Relaxed structures from a DFT study of the etch step *GaBr2 + HBr(g) → *GaBr2-Br + H (on 1 P), where Br is shared with Ga (HBr splitting its H-Br bond; once the site has reacted with 2 HBr) on bare GaP(110)

They can include metastable forms and reference structures, such as a clean host or a free molecule. Learned potentials proposed many of the starting structures, and made any amorphous part.

A slab (Br3Ga30H3P30), relaxed in r2SCAN+rVV10 with the first 24 atoms held:
66
Lattice="11.5331 0 0 0 10.8735 0 0 0 25" pbc="T T F"
P 1.923 1.507 6
P 5.767 1.509 6
P 9.61 1.507 6
P 1.922 6.945 6.001
P 5.767 6.945 6
P 9.611 6.945 6.001
Ga 0 0.376 6.609
Ga 3.845 0.375 6.609
Ga 7.688 0.375 6.609
Ga 0 5.812 6.609
Ga 3.845 5.813 6.609
Ga 7.689 5.813 6.609
Ga 1.923 2.694 8.055
Ga 5.767 2.695 8.055
Ga 9.611 2.694 8.055
P 0 4.058 8.123
P 3.844 4.06 8.124
P 7.689 4.06 8.124
Ga 1.922 8.131 8.055
Ga 5.767 8.131 8.055
Ga 9.611 8.131 8.055
P 0 9.496 8.125
P 3.844 9.496 8.125
P 7.689 9.496 8.125
P 1.94 1.33 10.012
P 5.749 1.33 9.999
P 9.608 1.359 10.046
Ga 0.012 5.46 10.036
Ga 3.841 5.484 10.02
Ga 7.684 5.47 10.029
P 9.614 6.819 10.028
Ga 0 10.864 10.049
P 5.762 6.849 10.069
P 1.925 6.852 10.068
Ga 7.686 10.856 10.065
Ga 3.845 10.762 10.153
Ga 5.768 2.788 11.813
Ga 1.929 2.761 11.854
P 3.84 4.092 11.917
P 7.714 4.083 11.944
P 0.031 9.416 11.94
Ga 9.612 2.679 12.007
P 11.518 4.07 11.957
Ga 9.592 8.107 12.016
P 7.651 9.447 11.965
Ga 2.078 8.157 12.095
Ga 5.628 8.158 12.095
P 3.85 9.686 12.223
Ga 11.362 0.207 13.466
Ga 0.023 5.83 13.485
Ga 7.656 5.829 13.487
Ga 7.814 0.109 13.67
Ga 3.832 5.597 13.706
P 5.947 1.551 13.815
P 1.767 1.483 13.882
P 9.612 1.509 14.112
P 1.942 6.905 14.12
P 5.727 6.887 14.115
P 9.607 6.934 14.073
H 1.214 2.473 14.728
H 6.481 2.54 14.677
Ga 3.885 1.369 14.853
Br 3.828 3.729 15.72
Br 7.465 9.725 15.955
H 6.036 10.156 16.186
Br 4.094 10.738 16.657

A slab (Br3Ga30H3P30), relaxed in r2SCAN+rVV10 with the first 24 atoms held:
66
Lattice="11.5331 0 0 0 10.8735 0 0 0 25" pbc="T T F"
P 1.923 1.507 6
P 5.767 1.509 6
P 9.61 1.507 6
P 1.922 6.945 6.001
P 5.767 6.945 6
P 9.611 6.945 6.001
Ga 0 0.376 6.609
Ga 3.845 0.375 6.609
Ga 7.688 0.375 6.609
Ga 0 5.812 6.609
Ga 3.845 5.813 6.609
Ga 7.689 5.813 6.609
Ga 1.923 2.694 8.055
Ga 5.767 2.695 8.055
Ga 9.611 2.694 8.055
P 0 4.058 8.123
P 3.844 4.06 8.124
P 7.689 4.06 8.124
Ga 1.922 8.131 8.055
Ga 5.767 8.131 8.055
Ga 9.611 8.131 8.055
P 0 9.496 8.125
P 3.844 9.496 8.125
P 7.689 9.496 8.125
P 1.945 1.335 10.013
P 5.747 1.335 10.007
P 9.612 1.361 10.047
Ga 0.009 5.46 10.035
Ga 3.84 5.48 10.022
Ga 7.681 5.46 10.034
P 9.611 6.816 10.029
Ga 0.005 10.868 10.049
P 5.762 6.844 10.062
P 1.924 6.851 10.067
Ga 7.686 10.865 10.055
Ga 3.847 10.763 10.151
Ga 5.748 2.768 11.848
Ga 1.935 2.768 11.858
P 3.843 4.108 11.93
P 7.701 4.065 11.95
P 0.034 9.426 11.943
P 7.652 9.439 11.941
Ga 9.608 2.682 12.01
P 11.519 4.068 11.954
Ga 9.603 8.107 12.015
Ga 2.08 8.162 12.09
Ga 5.626 8.16 12.074
P 3.852 9.686 12.218
Ga 11.373 0.215 13.477
Ga 0.044 5.828 13.479
Ga 7.676 5.82 13.474
Ga 7.792 0.124 13.611
Ga 3.842 5.608 13.735
P 1.766 1.507 13.884
P 5.895 1.519 13.862
P 9.592 1.492 14.117
P 1.949 6.922 14.118
P 5.761 6.905 14.097
P 9.623 6.922 14.064
H 1.185 2.497 14.713
H 6.47 2.509 14.698
Ga 3.841 1.388 14.971
Br 3.831 3.825 15.7
Br 7.412 9.527 15.89
H 7.847 10.638 16.685
Br 3.829 0.144 16.896
